r2SCAN meta-GGA predicts that tetragonal CaRh2Al (P4/mmm) has a bandwidth of hyperbolic dispersion of 0.00 eV and an absorptive part ε2 of the interband dielectric function averaged from 800 to 2500 nm of 28.
r2SCAN meta-GGA predicts that hexagonal LaCo4Cu (P-6m2) has a bandwidth of hyperbolic dispersion of 0.00 eV and an absorptive part ε2 of the interband dielectric function averaged from 800 to 2500 nm of 44.
r2SCAN meta-GGA gives Ga3Ge (I4/mmm) a bandwidth of hyperbolic dispersion of 0.00 eV and an absorptive part ε2 of the interband dielectric function averaged from 800 to 2500 nm of 62.
r2SCAN meta-GGA gives rhombohedral PdPtAgAu (R3m) a bandwidth of hyperbolic dispersion of 0.00 eV and an absorptive part ε2 of the interband dielectric function averaged from 800 to 2500 nm of 46.
r2SCAN meta-GGA predicts that orthorhombic BaAg3In2 (Cmcm) has a bandwidth of hyperbolic dispersion of 0.00 eV and an absorptive part ε2 of the interband dielectric function averaged from 800 to 2500 nm of 42.
r2SCAN meta-GGA gives trigonal Sc3GaCN (P-3m1) a bandwidth of hyperbolic dispersion of 0.00 eV and an absorptive part ε2 of the interband dielectric function averaged from 800 to 2500 nm of 20.
r2SCAN meta-GGA gives Ti5AlSb3 (P63/mcm) a bandwidth of hyperbolic dispersion of 0.00 eV and an absorptive part ε2 of the interband dielectric function averaged from 800 to 2500 nm of 43.
r2SCAN meta-GGA predicts that tetragonal Ni5GeB (P4/mmm) has a bandwidth of hyperbolic dispersion of 0.00 eV and an absorptive part ε2 of the interband dielectric function averaged from 800 to 2500 nm of 45.
r2SCAN meta-GGA gives tetragonal LaMg9Al2 (I4_1/amd) a bandwidth of hyperbolic dispersion of 0.00 eV and an absorptive part ε2 of the interband dielectric function averaged from 800 to 2500 nm of 66.
r2SCAN meta-GGA gives orthorhombic Mg3Ag2Ga2 (Immm) a bandwidth of hyperbolic dispersion of 0.00 eV and an absorptive part ε2 of the interband dielectric function averaged from 800 to 2500 nm of 45.
r2SCAN meta-GGA predicts that La2Ni3Ru (R-3m) has a bandwidth of hyperbolic dispersion of 0.00 eV and an absorptive part ε2 of the interband dielectric function averaged from 800 to 2500 nm of 47.
r2SCAN meta-GGA predicts that rhombohedral Ba2Ag2Zn15 (R-3m) has a bandwidth of hyperbolic dispersion of 0.00 eV and an absorptive part ε2 of the interband dielectric function averaged from 800 to 2500 nm of 60.
r2SCAN meta-GGA gives SrAg4Ga2 (P42/mnm) a bandwidth of hyperbolic dispersion of 0.00 eV and an absorptive part ε2 of the interband dielectric function averaged from 800 to 2500 nm of 40.
r2SCAN meta-GGA predicts that tetragonal Mg6GaSn (P4/mmm) has a bandwidth of hyperbolic dispersion of 0.00 eV and an absorptive part ε2 of the interband dielectric function averaged from 800 to 2500 nm of 31.
r2SCAN meta-GGA gives tetragonal LaZnIn3 (I4mm) a bandwidth of hyperbolic dispersion of 0.00 eV and an absorptive part ε2 of the interband dielectric function averaged from 800 to 2500 nm of 47.
r2SCAN meta-GGA predicts that rhombohedral Sr2LaIr9 (R-3m) has a bandwidth of hyperbolic dispersion of 0.00 eV and an absorptive part ε2 of the interband dielectric function averaged from 800 to 2500 nm of 60.